face-centered cubic Cu; DFT-PBEsol (remark: doubtful: it includes the strain energy of another functional's geometry); ΔE vs. HCP -9.37 meV per atom
Tl in Fm-3m; SCAN (remark: doubtful); ΔE vs. HCP 22.56 meV per atom